DFT results

Compound & Symmetry & System & Theory & Remark & Result \\
\hline
NbCrN & P4/nmm & Mn substituting for Cr, 1 in 8 & DFT (PBE) & doubtful & lattice constant a 3.023 Å; lattice constant c 7.352 Å; mean distance from the doped site to its nearest neighbour 1.982 Å; change in volume per atom -0.287 % \\
Rh1 Y2 Zn1 & P4/mmm & - & DFT (PBE) & - & lattice constant a 3.507 Å; lattice constant c 6.994 Å \\
Ag2 Cu3 Ni1 & C2/m & - & DFT (PBEsol) & - & lattice constant a 8.729 Å; lattice constant b 2.697 Å; lattice constant c 7.284 Å; density 9.859 g/cm³; mean distance to the nearest neighbour 2.582 Å; β of the conventional cell 114.0 ° \\
N5 Sc3 Y2 & C2/m & $\mathrm{O_{N}}$ center (next to 3 Sc and 3 Y), 1-in-15 replacement & DFT (PBEsol) & - & lattice constant a 10.83 Å; lattice constant b 3.274 Å; lattice constant c 8.027 Å; mean distance from the doped site to its 6 nearest neighbours 2.357 Å; change in volume per atom -0.519 % \\